Calculated properties

crystal & symmetry & case & functional & result \\
\hline
diamond cubic Si & Fd-3m & Pt on Si's site next to interstitial O, charge +1, Cs symmetry, atom: the defect's O, with 2 Si as neighbours & DFT (r2SCAN) & single-atom (Einstein) wavenumber (stiffest axis, with all other atoms held) 1012 cm-1; single-atom (Einstein) wavenumber (middle axis, with all other atoms held) 167 cm-1; single-atom (Einstein) wavenumber (softest axis, with all other atoms held) 137 cm-1 \\
wurtzite AlN & - & B$_{\mathrm{Al}}$, charge 0, C3v symmetry, atom: the defect's B, with 4 N as neighbours & PBEsol at r²SCAN's lattice & single-atom (Einstein) wavenumber (stiffest axis, with all other atoms held) 650 cm-1 \\